Computed values

Ta₂Pt₂SiGe (Pmn2₁) by r2SCAN -> mean separation ⟨d⟩ between germanium and its 9 closest neighbors 2.641 Å
Sc₂Mn₂SiGe (Pmn2₁) by r2SCAN (remark: not the ground state) -> mean separation ⟨d⟩ between germanium and its 9 closest neighbors 2.726 Å
PdPtNi₂SiGe (P2₁/m) by r2SCAN -> mean separation ⟨d⟩ between germanium and its 9 closest neighbors 2.526 Å, mean separation ⟨d⟩ between silicon and its 9 closest neighbors 2.431 Å